DFT results

Task: estimate the DFT (PBE) result for Si3P4 (P63/m) (at 1 GPa).
Answer: change in volume -1.277 %

Task: estimate the DFT (r2SCAN) result for CoNiCu4 (R-3m).
Answer: density of states within about 0.2 eV of the Fermi level 0.478 states/eV per atom, spin polarisation near the Fermi level -9.74 % and largest spin moment on one atom 1.924 μB

Q: What does GLLB-SC give for PAsO4 (Pnma) (-3% biaxial strain in the (100) plane, other dimensions held) (remark: doubtful)?
A: The mean electron mass is 1.31 m_e.

Q: What does MACE-MPA-0 (machine-learned potential) give for Mo4GaAlC2 (P-6m2)?
A: The bulk modulus is 182 GPa.

Task: estimate the DFT (PBE) result for Pb7SnS4Se4 (Cmmm) (-1% biaxial strain in the (100) plane).
Answer: volume 28 Å³/atom

When unstrained MoGe2 (phase not stated) is measured, the band gap is 0 eV (metallic, no gap).
Task: estimate the revTPSS result for C11b MoGe2 (+1% biaxial strain in the (001) plane, other dimensions held).
Answer: calculated band gap 0.0 eV

Q: What does DFT (r2SCAN) give for BaO2 (Pnma) (at 3 GPa) (remark: doubtful)?
A: The mean electron mass is 1.97 m_e.

Task: estimate the SCAN result for WHf3O8 (C2/m).
Answer: density of states within about 0.4 eV of the Fermi level 0.495 states/eV per atom

Task: estimate the DFT (PBE) result for Rb2PtC2 (P-3m1) (remark: doubtful).
Answer: static permittivity 14

Q: What does DFT (PBEsol) give for SnGe2O6 (C2) (+2% biaxial strain in the (010) plane)?
A: The energy relative to the unstrained cell is 2.148 meV/atom and the mean in-plane stress, positive in tension is 1.330 GPa.

Task: estimate the DFT (PBE) result for K4HgP2 (R-3m) (remark: doubtful).
Answer: hole mass (harmonic mean over directions) 2.252 m_e

Experimentally, unstrained LiBr (Fm-3m) has an electronic permittivity of 3.2 (square of refractive index) and a refractive index of 1.784 (at 589 nm, 298 K).
Q: What does DFT (PBEsol) give for wurtzite LiBr (P63mc) (-3% uniaxial strain along [1-100])?
A: The lowest optical phonon at the zone centre (negative if imaginary) is 37.36 cm⁻¹, the mean electronic relative permittivity is 2.857 and the long-wavelength refractive index (mean over directions) is 1.690.

Q: What does PET-OMat-S (machine-learned potential) give for IrCoSi2 (Pmc21)?
A: The bulk modulus is 201 GPa.

Task: estimate the DFT (r2SCAN) result for TaNb3As2N2 (Pmm2).
Answer: lowest optical phonon at the zone centre (negative if imaginary) 69.81 cm⁻¹

Task: estimate the DFT (PBE) result for Hf4Si3Ge (P2/m).
Answer: volume 18 Å³/atom

Task: estimate the GFN1-xTB (tight binding) result for SiGe (P3m1) (-2% uniaxial strain along [0001]).
Answer: lowest optical phonon at the zone centre (negative if imaginary) 53.45 cm⁻¹